Compound  Case  Theory  Si-Sb Wiberg bond order (bond to the leaving group)  Intrinsic atomic orbital charge on the central Si [e]  Intrinsic atomic orbital charge on the leaving Sb [e]  Si-O Wiberg bond order (forming bond)
first transition state in the aqueous oxidation of the Si-Sb bond of SiH2(OH)-SbH2 (a cluster model of antimony-doped silicon) by H2O2 with F⁻  3 further explicit waters, etchant at 1 mol/L, its parts already together, multistep oxidation; at this point: Si-O forms and H transfer  ωB97M-V/SMD//B3LYP-D4  0.95  0.86  0.14  0.28